* In3AlNAs3 (space group P3m1), -1.2% (0001) biaxial strain: TM strain energy per atom 3.023 meV per atom, ⟨σ∥⟩ (tension positive) -1.638 GPa
* PbCd2ZnSe4 (space group Cm): GGA-PBEsol V/N 28.2 Å³ per atom
* BiIn2FeO6 (space group R3): MACE-MPA-0 (machine-learned potential) (remark: not the ground state) elastic constant C44 48.64 GPa, polycrystalline Poisson's ratio ν (Hill average) 0.344, polycrystalline longitudinal elastic wave velocity vl 5.379 km/s, transverse acoustic velocity vT in polycrystalline form 2.625 km/s, θD from elastic constants 369.2 K
* Pb3CdSe4 (space group I4/mmm): MACE-MPA-0 (machine-learned potential) bulk elastic modulus 44 GPa